Simulation summary

compound & system & functional & remark & Bader charge on that O atom [e] \\
\hline
interstitial O in amorphous InGaZnO4 of low density (4.75 g/cm³) & charge -1, with O bonded to Zn at 2.08 Å, In at 2.20 Å, In at 2.21 Å, In at 2.38 Å & r2SCAN & a learned potential made the glass; a lower form of another sort isn't counted & -1.13 \\
interstitial oxygen in amorphous indium gallium zinc oxide (In:Ga:Zn = 1:3:6) & charge -1, with O bonded to Zn at 2.01 Å, Zn at 2.07 Å, Zn at 2.14 Å, In at 2.26 Å & r2SCAN & a learned potential made the glass & -1.13 \\